| compound | symmetry | system | functional | remark | result |
|---|---|---|---|---|---|
| W2N (ditungsten nitride) | I41/amd | unsupported 0.64-nm-thick nanosheet with (100) faces, made, 3 atomic layers, 300 K, current along [001] | RPBE on rescaled r²SCAN geometries | not checked against measurements | ballistic conductance per width 4.32 G₀/nm; ballistic conductance per cross-sectional area 0.515 ×10¹⁵ S/m²; ratio to the bulk's ballistic conductance per area 0.714; ratio to the bulk's conductivity (at the same constant relaxation time) 0.475 |
| intermetallic OsAl | Pm-3m | unsupported 1.95-nm-thick nanosheet with (100) faces, made, 13 atomic layers, both faces Al-terminated, 300 K, current along [010] | PBEsol + non-self-consistent spin-orbit coupling on rescaled r²SCAN geometries | not checked against measurements | ballistic conductance per width 24.6 G₀/nm; ballistic conductance per cross-sectional area 0.981 ×10¹⁵ S/m²; ratio to the bulk's ballistic conductance per area 0.809; ratio to the bulk's conductivity (at the same constant relaxation time) 0.722 |
| CoSi (cobalt monosilicide) | P213 | unsupported 1.75-nm-thick nanosheet with (100) faces, made, 32 atomic layers, both faces Co/Si-terminated and cut 0.87 Å above the next Co/Si layer, with 5.2 F atoms/nm² adsorbed in an ordered layer on the top face, 300 K, current along the less conductive in-plane <100> axis | RPBE on rescaled r²SCAN geometries | not checked against measurements; functionals differ widely on its moments | ballistic conductance per width (Fermi level shifted by -0.2 eV) 5.29 G₀/nm; ballistic conductance per width (Fermi level shifted by -0.1 eV) 4.29 G₀/nm; ballistic conductance per width (Fermi level shifted by +0.1 eV) 3.55 G₀/nm; ballistic conductance per width (Fermi level shifted by +0.2 eV) 3.82 G₀/nm |
| Nb3Al (triniobium aluminide) | Pm-3n | unsupported 1.01-nm-thick nanosheet with (110) faces, made, 11 atomic layers, both faces Nb-terminated and cut 0.92 Å above the next Al layer, 300 K, current along [001] | RPBE on rescaled r²SCAN geometries | not checked against measurements; functionals differ widely on its moments | ballistic conductance per width 7.01 G₀/nm; ballistic conductance per cross-sectional area 0.532 ×10¹⁵ S/m²; ratio to the bulk's ballistic conductance per area 0.554; ratio to the bulk's conductivity (at the same constant relaxation time) 0.368 |